Simulation summary

| Crystal | Space group | Case | Functional | G [GPa] | Young modulus [GPa] |
|---|---|---|---|---|---|
| HfTaIr$_4$B$_4$ | P1, #1 | - | DFT (r2SCAN) | 125.9 | 331 |
| Nb2W13Pd3In2 | P4/mmm | no spin | DFT (r2SCAN) | 97 | 256 |
| Lu$_2$Ni$_2$In | Cmmm, #65 | - | DFT (r2SCAN) | 43.8 | 113 |
| Cr$_3$BC | Cmcm, #63 | spin-unpolarized | DFT (r2SCAN) | 181 | 455 |
| Au$_2$CuSn | P6$_3$/mmc, #194 | - | DFT (r2SCAN) | 14 | 41 |
| Heusler Co$_2$TiGa | - | - | DFT (r2SCAN) | 110.4 | 274 |
| KCo$_2$O$_4$ | P2$_1$/m, #11 | - | r²SCAN+rVV10 | 46 | 121 |
| RhAu2Zn2 | I4/mmm | - | DFT (r2SCAN) | 43 | 118 |
| Rb$_3$PbCr$_2$O$_4$ | P1, #1 | - | r²SCAN+rVV10 | 14 | 36 |
| BaYbMg$_4$P$_4$ | P$\bar{3}$m1, #164 | - | DFT (r2SCAN) | 44 | 106 |
| CdSeSO$_7$ | P$\bar{1}$, #2 | - | DFT (r2SCAN) | 11 | 24 |
| CdSb$_2$ | I4$_1$22, #98 | - | r²SCAN+rVV10 | 16 | 41 |
| RuBe | Pm-3m | - | DFT (PBE) | 105.6 | 274 |
| Mg$_7$Bi | P$\bar{6}$m2, #187 | - | r²SCAN+rVV10 | 17 | 46 |
| TlAuS | Pnma, #62 | - | r²SCAN+rVV10 | 5 | 14 |
| TiVB4 | R-3m | - | DFT (r2SCAN) | 256 | 581 |
| SmFe2SiC | Cmcm | no spin | DFT (PBE) | 91 | 232 |
| NaH (sodium hydride) | P6$_3$/mmc, #194 | - | DFT (PBE) | 9.5 | 24 |
| Ni$_4$As$_5$Se$_3$ | R3, #146 | - | DFT (r2SCAN) | 67 | 168 |
| K$_{35}$F$_{39}$ | P$\bar{1}$, #2 | - | r²SCAN+rVV10 | 10 | 26 |
| Sc$_2$AsSe | P4/mmm, #123 | - | DFT (r2SCAN) | 61 | 149 |
| Li$_6$Cd$_5$Se$_6$S$_2$ | P$\bar{4}$m2, #115 | - | DFT (r2SCAN) | 20 | 52 |
| CaAuSi | P$\bar{6}$m2, #187 | - | DFT (r2SCAN) | 26 | 68 |
| NbVF$_6$ | P$\bar{1}$, #2 | - | r²SCAN+U | 17.3 | 38 |